First-principles data

[DFT-r2SCAN] VMn₄Co₁₀Si₅ (space group R3̄m): plasma energy = 3.00 eV, root-mean-square Fermi velocity = 3.86 ×10⁵ m/s, interconnect figure of merit ρλ = 22.3 ×10⁻¹⁶ Ω m², lowest plasma frequency ωp = 1.86 eV, highest plasma frequency ωp in any direction = 3.43 eV, ρλ along the most favorable axis = 17.3 ×10⁻¹⁶ Ω m²
[r2SCAN+rVV10] MgSb3 (space group Cmcm): average volume of magnesium atoms by Bader partitioning = 7.8 Å³, average volume of antimony atoms by Bader partitioning = 34.8 Å³
[r2SCAN+rVV10] C₆H₄N₂O₇U (space group C2): heat of formation = -1.03 eV per atom
[DFT-r2SCAN] ScRhAl (space group Pnma): single-crystal elastic constant C11 = 168 GPa, single-crystal elastic constant C12 = 103 GPa, single-crystal elastic constant C13 = 91.1 GPa, single-crystal elastic constant C22 = 171 GPa, single-crystal elastic constant C23 = 124 GPa, single-crystal elastic constant C33 = 198 GPa
[DFT-r2SCAN] Rb₂EuNb₂O₇ (space group I4/mmm): minimum Nb–O interatomic distance = 1.85 Å, minimum Eu–O interatomic distance = 2.73 Å, minimum Rb–O interatomic distance = 2.86 Å
[r2SCAN+U] Yb₂NiIrO₆ (space group C2/m): net magnetic moment μ = 0.10 μB per atom
[DFT-r2SCAN] La2CuAsS5 (space group Cmc21): me* (DOS) = 0.83 mₑ, CB effective density of states at room temperature = 1.9e+19 cm^-3, splitting between the lowest and second-lowest conduction bands = 0.15 eV, effective mass of holes = 0.79 mₑ, valence-band density-of-states effective mass = 1.2 mₑ, valence-band effective DOS at room temperature = 3.2e+19 cm^-3
[DFT-r2SCAN] Ag₇Sb₉O₂₅ (space group R3m), 121Sb nuclear gamma resonance (NGR) spectrum: site-averaged isomer shift δIS (rel. to InSb) = 7.43 mm/s
[DFT-r2SCAN] CrNiRuRh (space group Pmmm): average volume per atom = 12.9 Å³/atom
[DFT-r2SCAN] CaGa2As2 (space group P63/mmc): single-crystal elastic constant C11 = 128 GPa, single-crystal elastic constant C12 = 32.7 GPa, single-crystal elastic constant C13 = 30.5 GPa, single-crystal elastic constant C33 = 117 GPa, single-crystal elastic constant C44 = 43.3 GPa
[DFT-r2SCAN] CaAu₄ZnAl₂ (space group R3̄m): free-carrier plasma energy without interband screening = 6.26 eV, minimum principal-axis bare plasma energy ħω_p,min = 4.27 eV, lowest plasmon frequency = 11.42 eV, localized surface plasmon resonance quality factor −ε1/ε2 at 633 nm = 0.82, percentage of solar radiation absorbed by an opaque slab = 26 %, light transmittance τv of a 10 nm layer = 25 %
[DFT-r2SCAN] La₃ScIn₄ (space group P4/mmm): single-crystal elastic constant C11 = 67.2 GPa, single-crystal elastic constant C12 = 45.4 GPa, single-crystal elastic constant C13 = 48.6 GPa, single-crystal elastic constant C33 = 76.7 GPa, single-crystal elastic constant C44 = 41.5 GPa, single-crystal elastic constant C66 = 45.2 GPa